Simulation summary

PF3-precovered Mo(110) (3.6 PF3 per nm²) with adsorbed H2O, lateral cell area: 1.12 nm² by rev-vdW-DF2 => total net Bader charge summed over the adsorbate atoms 0.06 e, work function shift upon adsorption -0.08 eV, wavenumber of the stiffest harmonic adsorbate mode 3484 1/cm
SiH4 adsorbed on the Si-terminated NbSi2(10-12) surface pre-covered by 9.1 Cl nm⁻², lateral cell area: 1.53 nm² by rev-vdW-DF2 (remark: the surface itself rearranges; an adsorbed state may be short-lived; the layer has a lower arrangement that the search missed; the search may have missed a lower arrangement of the layer; may include a further rebuilding of the surface) => total net Bader charge summed over the adsorbate atoms 0.01 e, work function shift upon adsorption -0.03 eV, wavenumber of the stiffest harmonic adsorbate mode 2186 1/cm